Simulation summary

crystal; space group; case; expt.; theory; remark; result
Si1 Ti1; Cmmm; (100)-oriented surface, t_film = 7.2 Å; -; MACE-MPA-0 (machine-learned potential); -; γ_surf 1.78 J/m²
Fe1 Ni3; -; (111) surface slab, thickness ≈ 8 Å; -; DFT (PBEsol); doubtful; electron spin polarization in an energy window around EF -64.18 %
Al2 Co3 Ge1 O8; Imm2; -; -; HSE03; -; maximum local spin moment 2.504 μ_B
MoNiSi; F-43m; (110) surface, 4.0 Å film; -; r2SCAN meta-GGA; -; work function Φ 4.59 eV
Au1 Cu1; Pmmn; (100)-oriented surface, t_film = 5.6 Å; -; MACE-MPA-0 (machine-learned potential); -; γ_surf 1.07 J/m²
Hf1 Mg1 N2; I-42d; (110)-oriented surface, t_film = 8.6 Å; -; DFT (PBEsol); doubtful: it includes the strain energy of another functional's geometry; γ_surf 1.89 J/m²
Cd1 S3 Zn2; I-4m2; (100)-oriented surface, t_film = 5.9 Å; -; DFT (PBE); -; "mean NN distance 2.355 angstrom; film thickness measured between the outermost atomic centers 4.314 angstrom; shortest interatomic distance d_min 2.297 angstrom"
Ba2 Bi1 Cl2 O4 Sb1; Amm2; neutral chlorine monovacancy (21-fold site), calculated in a cell of 30 atoms; -; DFT (PBEsol); -; "total spin moment ms of the cell 1.001 μ_B; maximum local spin moment 0.039 μ_B"
Hf3 P2 S3; P-62m; -; -; DFT (PBEsol); doubtful: the cell is unstable against strain in DFT; "elastic constant C11 251.6 GPa; elastic constant C12 110.8 GPa; elastic constant C13 40.04 GPa; elastic constant C33 156.7 GPa; elastic constant C44 -117.4 GPa"
S1 Se1 Sn1; P3m1; 2D sheet, 1 monolayer; -; revPBE+D3(BJ); -; cleavage energy Ecl 0.62 J/m²
Mg1 Se2 Zn1; P3m1; -; -; DFT (PBE); doubtful: it includes the strain energy of another functional's geometry; formation enthalpy -0.95 eV/atom
Nd1 S1; Fm-3m; neutral neodymium monovacancy, supercell of 32 atoms, under sulfur-rich conditions; -; DFT (PBEsol); -; E_form -1.06 eV
Pd1 Pt1 Si2 Ti2; Pmn2_1; -; -; DFT (PBE); -; formation enthalpy -0.93 eV/atom
β-Mn2V2O7; C2/m; neutral oxygen monovacancy (2-fold site), 33-atom cell, μi = μi(pure element); -; r2SCAN meta-GGA; "not the ground state; doubtful: it includes the strain energy of another functional's geometry"; E_form 3.96 eV
As3 Br4 P1 Pd4; P1; -; -; DFT (PBE); -; formation enthalpy -0.19 eV/atom
Ge5 Si3 Sn2; Cm; neutral silicon monovacancy (next to 4 Ge), 30-atom cell, μi = μi(pure element); -; PBE+D3(BJ); doubtful: it includes the strain energy of another functional's geometry; E_form 1.98 eV
Ge2 Sb1 Ta1; R3m; (11-20)-oriented surface, t_film = 5.5 Å; -; DFT (PBEsol); -; "mean NN distance 2.639 angstrom; film thickness measured between the outermost atomic centers 4.469 angstrom; shortest interatomic distance d_min 2.531 angstrom"
Hg1 S2 Ta1; R-3m; (11-20)-oriented surface, t_film = 9.9 Å; -; DFT (PBEsol); -; average DOS within approximately ±0.2 eV of the Fermi level 0.247 states/eV per atom
Hg2 S4 Se1 Zn3; Cm; neutral selenium-on-sulfur antisite defect (next to 1 Hg and 3 Zn), 30-atom cell, μi = μi(pure element); -; DFT (PBEsol); -; E_form 0.14 eV
NaAlSi2O6 jadeite; -; -; static permittivity = 10 (jadeite, 298 K); DFT (PBE); -; low-frequency dielectric constant 7.6
Al4 As3 P1; P-43m; -; -; DFT (PBEsol); -; "calculated Vickers hardness (empirical relation) 6.187 GPa; longitudinal sound speed in the polycrystalline material 6.205 km s⁻¹; transverse elastic wave velocity in the polycrystal 3.477 km s⁻¹; Debye temperature from elastic wave velocities 409.5 K"
NbPBr; P-6m2; neutral Nb vacancy (next to 6 Br), under -0.75% of biaxial strain in the (0001) plane, 24-atom cell; -; PBE+D3(BJ); -; "mean radial displacement of the defect's first coordination shell (positive outward) -0.127 angstrom; maximum change in position of a host atom 0.145 angstrom"
C1 Ge1 Si2; Pmm2; phosphorus substituting for silicon (next to 4 Ge), 6.25% P-doped; -; DFT (PBEsol); -; average DOS within approximately ±0.4 eV of the Fermi level 0.166 states/eV per atom
Ba1 Pt1 Si3; I4mm; neutral platinum monovacancy, calculated in a cell of 25 atoms; -; r2SCAN meta-GGA; -; "mean radial displacement of the defect's first coordination shell (positive outward) 0.225 angstrom; maximum change in position of a host atom 0.384 angstrom"